Simulation summary

At the DFT-HSE06 level, extra O atom at an interstitial site near the SiO2/Si3N4 interface (1.9 Å into the amorphous SiO2 from interface 1, bonded to 2 Si at charge +2, bonded to 2 Si at charge -2) (remark: one site in one model; includes a wider rearrangement of the stack; the defect moves or rebonds away from this site; this method missed its lab check) shows a disproportionation energy U_eff for 2 D^q → D^(q+1) + D^(q−1), q = -1 of -2.34 eV.
At the HISS level, the N_O defect in a-In-Zn-O (In/Zn = 5/1) (at an O site originally bonded to Zn at 1.97 Å, Zn at 2.01 Å, In at 2.16 Å, In at 2.18 Å) (remark: a learned potential made the glass; not checked against measurements, and a related check on crystals missed; a single hole may be bound too weakly; one site in one model) shows an effective U of the defect of -0.63 eV.
At the DFT-HSE06 level, a Si dangling bond (backed by three Si) near the interface of HfO2/SiO2 on Si(001) (model 2) (0.8 Å into the Si from interface 1, the upper (001) face of Si against SiO2) (remark: one site in one model; this method failed its lab check) shows a disproportionation energy U_eff for 2 D^q → D^(q+1) + D^(q−1), q = 0 of 0.76 eV.
According to DFT-r2SCAN, V_N near the SiO2/GaN interface on the polar faces of GaN (3.9 Å into the GaN from interface 1, the Ga face, (0001), of GaN against SiO2, at a site bonded to 4 Ga) (remark: one site in one model; the same calculation in HSE06 missed its lab check) has a disproportionation energy U_eff for 2 D^q → D^(q+1) + D^(q−1), q = +1 of 2.27 eV and a disproportionation energy U_eff for 2 D^q → D^(q+1) + D^(q−1), q = 0 of 0.13 eV.